1. wurtzite AlN (P6_3mc, no. 186), Y_Al–N_i center, charge +2, spin 1/2, about C1 symmetry, nucleus: N with 4 Al at 1.82 to 1.91 Å, 3.33 Å from the atom with the most spin: PBEsol on HSE06 geometries isotropic part of the nitrogen-14 hyperfine tensor 5.44 MHz, axial part b of the ¹⁴N hyperfine interaction (A∥ = a_iso + 2b) 1.86 MHz, ¹⁴N NQCC -0.37 MHz, Voronoi spin population of the atom 0.035 electrons
2. wurtzite GaN, Fe_Ga–Li_Ga center, charge +1, spin 3, about Cs symmetry, nucleus: N with 1 Fe at 1.84 Å, 2 Ga at 1.96 Å and 1 Li at 2.04 Å, 1.84 Å from the atom with the most spin: r2SCAN on HSE06 geometries (remark: may be spin-contaminated; in a test radical the isotropic part was over 25% off the all-electron value) isotropic part of the nitrogen-14 hyperfine tensor 2.53 MHz, axial part b of the ¹⁴N hyperfine interaction (A∥ = a_iso + 2b) -2.31 MHz
3. h-BN (P6_3/mmc, no. 194), B_N–B_N center, at the measured lattice, charge +1, spin 1/2, about Cs symmetry, nucleus: N with 3 B at 1.40 to 1.42 Å, 2.51 Å from the atom with the most spin: PBEsol on HSE06 geometries isotropic part of the nitrogen-14 hyperfine tensor 1.61 MHz, axial part b of the ¹⁴N hyperfine interaction (A∥ = a_iso + 2b) 4.71 MHz, ¹⁴N NQCC 1.69 MHz, Voronoi spin population of the atom 0.088 electrons